First-principles data

* Mg$_{4}$ScSe$_{5}$ in I4/mmm, (001) face, 13.7 Å thick film: PET-OMat-S (machine-learned potential) E$_{surf}$ 0.3 J/m^2
* tantalum arsenide in P6$_{3}$/mmc, (10$\bar{1}$0) face, 11.6 Å thick film: SOGGA (remark: doubtful: it includes the strain energy of another functional's geometry) E$_{surf}$ 1.9 J/m^2
* V$_{8}$Au in I4/mmm, (100) face, 17.7 Å thick film: HISS (remark: doubtful: it includes the strain energy of another functional's geometry) E$_{surf}$ 2.9 J/m^2
* Mg$_{2}$ZrRh in I4/mmm, (100) face, 10.7 Å thick film: DFT-PBEsol E$_{surf}$ 1.3 J/m^2
* Zn2SnAs3 in Cc, (010) surface, 12.2 Å film: DFT-PBEsol E$_{surf}$ 0.7 J/m^2
* MgPd$_{3}$Au$_{3}$ in P6$_{3}$/m, (0001) face, 9.3 Å thick film: PET-OMat-S (machine-learned potential) E$_{surf}$ 0.9 J/m^2
* TiVAs in P4/nmm, (100) face, 8.9 Å thick film: DFT (LDA) (remark: doubtful: it includes the strain energy of another functional's geometry) E$_{surf}$ 2.4 J/m^2
* BaZnP in C2/m, (100) face, 11.4 Å thick film: DFT-PBEsol E$_{surf}$ 0.7 J/m^2
* Al$_{2}$GeSe in I$\bar{4}$2d, (110) face, 6.1 Å thick film: SOGGA (remark: doubtful: it includes the strain energy of another functional's geometry) E$_{surf}$ 0.7 J/m^2
* NiCu$_{2}$Si in I$\bar{4}$m2, (100) face, 9.0 Å thick film: r2SCAN+rVV10 E$_{surf}$ 2.0 J/m^2
* AgAl$_{4}$ in I4/mmm, (101) face, 11.4 Å thick film: SevenNet-0 (machine-learned potential) E$_{surf}$ 0.6 J/m^2
* BaZn2InSn in P4/nmm, (100) surface, 7.0 Å film: vdW-DF-C09 (remark: doubtful: it includes the strain energy of another functional's geometry) E$_{surf}$ 1.0 J/m^2
* Y2CN2O2 in P-3m1, (11-20) surface, 9.2 Å film: DFT-r2SCAN E$_{surf}$ 1.1 J/m^2
* MgZrPd$_{2}$ in Fm$\bar{3}$m, (110) face, 11.4 Å thick film: DFT-r2SCAN E$_{surf}$ 1.4 J/m^2
* Pt$_{3}$AgCu$_{8}$ in C2/m, (001) face, 6.4 Å thick film: vdW-DF2 (remark: doubtful: it includes the strain energy of another functional's geometry) E$_{surf}$ 0.9 J/m^2
* Sc$_{4}$FeAl$_{3}$ in P4/mmm, (110) face, 9.1 Å thick film: SCAN+rVV10 (remark: doubtful: it includes the strain energy of another functional's geometry) E$_{surf}$ 1.6 J/m^2